crystal, case, method, remark, dipolar hyperfine parameter T for ⁶¹Ni (A∥ = A_iso + 2T) [MHz]
monoclinic ZrO2, "point defect Ni(Zr), charge -1, spin 1/2, about C1 symmetry, nucleus: Ni with 6 O at 1.86 to 2.19 Å, part of the defect and with the most spin", r2SCAN on HSE06 geometries, "transition-metal guests' couplings missed their lab check; the orbital term is left out, and may be large", -62.0
w-AlN, "point defect Ni(Al), charge -2, spin 1/2, about Cs symmetry, nucleus: Ni with 4 N at 2.06 to 2.18 Å, part of the defect and with the most spin", PBEsol on HSE06 geometries, "transition-metal guests' couplings missed their lab check; the orbital term is left out, and may be large", -72.2
cubic diamond (C), "point defect Ni(C), charge +1, spin 1/2, about C2v symmetry, nucleus: Ni with 4 C at 1.75 to 1.78 Å, part of the defect and with the most spin", HSE06, "transition-metal guests' couplings missed their lab check; the orbital term is left out, and may be large", -46.3